DFT results

Calculations on aqueous [Cu(HO2)(H2O)4]⁺ (square pyramidal, doublet, ligand bound by 1 O, protonated at O; ligand, in any protonation state: peroxide) with B3LYP-D4/C-PCM with no outer waters yield a Cu–O bond distance to the ligand of 1.911 Å, a shortest Cu–O(water) distance of 2.041 Å and a longest Cu–OH2 bond length of 2.269 Å.
Calculations on aqueous [Cu(SO3)(H2O)3] (square pyramidal, doublet, ligand bound by 2 O; ligand, in any protonation state: sulfite) with B3LYP-D4/C-PCM with no outer waters yield a Cu–O bond distance to the ligand of 1.973 Å, a shortest Cu–O(water) distance of 2.031 Å and a longest Cu–OH2 bond length of 2.308 Å.
Calculations on aqueous [Cu(CO3)(H2O)2]⁻ (T-shaped, singlet, ligand bound by 1 O; ligand, in any protonation state: carbonate) with B3LYP-D4/C-PCM with no outer waters yield a Cu–O bond distance to the ligand of 1.885 Å, a shortest Cu–O(water) distance of 1.958 Å and a longest Cu–OH2 bond length of 2.477 Å.